formula & case & theory & remark & initial-state Zn 1s binding-energy shift (relative to its element's mean in the defect-free film) [eV] & initial-state Zn 1s binding-energy shift (relative to the same atom without the defect) [eV] \\
\hline
a-InGaZnO4 (cooling rate 3 K/ps) & Zn atom (bonded to 4 O; 3.77 Å from the defect) at interstitial H (charge -1; as H on metal; nearest metals Ga at 1.7 Å, Zn at 1.9 Å, Ga at 2.4 Å, Ga at 2.6 Å and Ga at 3.2 Å) & r2SCAN & not checked against measurements; a learned potential made the glass; usually not the lowest form at this charge; without the cell's charged background, about 0.2 eV higher per unit of positive charge; with the core hole its sign may differ & -0.07 & -0.32 \\